Simulation summary

Task: estimate the PBEsol result for O8Sc4Sn in C2/m (remark: doubtful).
Answer: CBM effective mass 0.95 mₑ

Task: estimate the WC result for CdInPSe in R3m.
Answer: CBM effective mass 0.03 mₑ

Q: What does r2SCAN give for Cu2HgS3SeSi in Cm?
A: The CBM effective mass is 0.15 mₑ.

Q: What does HSE06 give for Hg2MgSTe2 in P3m1?
A: The CBM effective mass is 0.07 mₑ.

Q: What does SCAN+rVV10 give for AcHgIO6 in P312?
A: The CBM effective mass is 0.42 mₑ.

Q: What does revTPSS give for GeNaP in P63mc?
A: The CBM effective mass is 0.27 mₑ.

Q: What does TPSS give for C2MgO6Rb2 in R-3m?
A: The CBM effective mass is 1.15 mₑ.

Task: estimate the rVV10 result for PtTeF2 in P21/m.
Answer: CBM effective mass 0.44 mₑ